According to r2SCAN meta-GGA, GdBi4O8 (Cm) has a sizes of spin moments (with spin-orbit coupling, Gd) of 6.83 μB.
At the r2SCAN+rVV10 level, C2H10F10N2Np2 (C2/c) shows a sizes of spin moments (with spin-orbit coupling, Np) of 2.47 μB and a net spin moment (with spin-orbit coupling) of 2.87 μB per formula unit.
At the r2SCAN meta-GGA level, Ru2YbGe2 (I4/mmm) shows a sizes of spin moments (with spin-orbit coupling, Yb) of 0.20 μB.
At the r2SCAN meta-GGA level, Pt3PdCo2 (P4/mmm) shows a sizes of spin moments (with spin-orbit coupling, Co) of 2.21 μB, a sizes of spin moments (with spin-orbit coupling, Pd) of 0.19 μB, a sizes of spin moments (with spin-orbit coupling, Pt) of 0.37 μB and a net spin moment (with spin-orbit coupling) of 5.44 μB per formula unit.
According to r2SCAN meta-GGA, U2N2S (P-3m1) has a sizes of spin moments (with spin-orbit coupling, U) of 1.35 μB.
According to r2SCAN meta-GGA, Sn3FeNa3S8 (R-3m) has a sizes of spin moments (with spin-orbit coupling, Fe) of 3.58 μB.
According to r2SCAN meta-GGA, AgCu2TeO6 (C2/c) has a sizes of spin moments (with spin-orbit coupling, Ag) of 0.30 μB and a sizes of spin moments (with spin-orbit coupling, Cu) of 0.65 μB.
According to r2SCAN meta-GGA, Sn2CuBa2F14 (C2/c) has a sizes of spin moments (with spin-orbit coupling, Cu) of 0.74 μB and a net spin moment (with spin-orbit coupling) of 1.00 μB per formula unit.
According to r2SCAN meta-GGA, Am6MnGe2S14 (P3) has a sizes of spin moments (with spin-orbit coupling, Mn) of 3.72 μB, a sizes of spin moments (with spin-orbit coupling, Am) of 5.77 μB and a net spin moment (with spin-orbit coupling) of 40.05 μB per formula unit.
According to r2SCAN+U+rVV10, PuCuLi2Cl8 (P-1) has a sizes of spin moments (with spin-orbit coupling, Cu) of 0.59 μB and a sizes of spin moments (with spin-orbit coupling, Pu) of 3.66 μB.
According to r2SCAN+U, WK2CsF6 (P21/c) has a sizes of spin moments (with spin-orbit coupling, W) of 1.48 μB and a net spin moment (with spin-orbit coupling) of 2.96 μB per formula unit.
According to r2SCAN+U, TaNiLaSrO6 (F-43m) has a sizes of spin moments (with spin-orbit coupling, Ni) of 1.69 μB.
According to r2SCAN meta-GGA, PuCa4S5 (I4/mmm) has a sizes of spin moments (with spin-orbit coupling, Pu) of 4.92 μB.
According to r2SCAN meta-GGA, Ir4Rh3Fe (C2/m) has a sizes of spin moments (with spin-orbit coupling, Fe) of 3.27 μB.
At the r2SCAN meta-GGA level, OsBi2NaO6 (R3) shows a sizes of spin moments (with spin-orbit coupling, Os) of 1.24 μB.
According to r2SCAN+U, PuUBa2O6 (I4/m) has a sizes of spin moments (with spin-orbit coupling, U) of 0.87 μB and a sizes of spin moments (with spin-orbit coupling, Pu) of 4.15 μB.
At the r2SCAN meta-GGA level, TlEuS2O8 (P2/c) shows a sizes of spin moments (with spin-orbit coupling, Eu) of 5.96 μB and a net spin moment (with spin-orbit coupling) of 5.98 μB per formula unit.
At the r2SCAN meta-GGA level, ZnPuO4 (Pnc2) shows a sizes of spin moments (with spin-orbit coupling, Pu) of 1.71 μB and a net spin moment (with spin-orbit coupling) of 1.87 μB per formula unit.
According to r2SCAN meta-GGA, NpPb2SrO8 (Cmmm) has a sizes of spin moments (with spin-orbit coupling, Np) of 0.90 μB.
At the r2SCAN meta-GGA level, Mo2NpLi2O10 (P-1) shows a sizes of spin moments (with spin-orbit coupling, Np) of 0.74 μB and a net spin moment (with spin-orbit coupling) of 0.93 μB per formula unit.
According to r2SCAN meta-GGA, AgPt6Mn (P4/mmm) has a sizes of spin moments (with spin-orbit coupling, Mn) of 4.03 μB.
At the r2SCAN meta-GGA level, VAmS3 (Pnma) shows a sizes of spin moments (with spin-orbit coupling, Am) of 5.88 μB, a sizes of spin moments (with spin-orbit coupling, V) of 1.59 μB and a net spin moment (with spin-orbit coupling) of 7.85 μB per formula unit.
At the r2SCAN meta-GGA level, Os2Rb3CsO8 (P-3m1) shows a sizes of spin moments (with spin-orbit coupling, Os) of 0.65 μB and a sizes of spin moments (with spin-orbit coupling, O) of 0.17 μB.
At the r2SCAN+U level, MnGdSbO6 (P312) shows a sizes of spin moments (with spin-orbit coupling, Gd) of 6.85 μB and a sizes of spin moments (with spin-orbit coupling, Mn) of 2.62 μB.
At the r2SCAN+U+rVV10 level, RbMnSbI6 (P312) shows a sizes of spin moments (with spin-orbit coupling, Mn) of 4.62 μB.
According to r2SCAN meta-GGA, Pt4Pd7Ir (P-3m1) has a sizes of spin moments (with spin-orbit coupling, Ir) of 0.04 μB and a net spin moment (with spin-orbit coupling) of 1.24 μB per formula unit.
At the r2SCAN+rVV10 level, K3Tl3AgBr8 (C2/m) shows a sizes of spin moments (with spin-orbit coupling, Ag) of 0.31 μB.
According to r2SCAN meta-GGA, AgPtPd2 (R-3m) has a sizes of spin moments (with spin-orbit coupling, Pd) of 0.15 μB, a sizes of spin moments (with spin-orbit coupling, Pt) of 0.17 μB and a net spin moment (with spin-orbit coupling) of 0.45 μB per formula unit.
According to r2SCAN meta-GGA, Sc6Mg5Bi (Cmmm) has a sizes of spin moments (with spin-orbit coupling, Sc) of 0.24 μB.
According to r2SCAN meta-GGA, TlPdF6 (P-1) has a sizes of spin moments (with spin-orbit coupling, Pd) of 0.60 μB.
At the r2SCAN meta-GGA level, IrFe3 (P2/m) shows a sizes of spin moments (with spin-orbit coupling, Fe) of 2.99 μB, a sizes of spin moments (with spin-orbit coupling, Ir) of 0.86 μB and a net spin moment (with spin-orbit coupling) of 9.48 μB per formula unit.
At the r2SCAN meta-GGA level, Bi3Ti3Hf (R-3) shows a sizes of spin moments (with spin-orbit coupling, Ti) of 0.89 μB and a net spin moment (with spin-orbit coupling) of 3.28 μB per formula unit.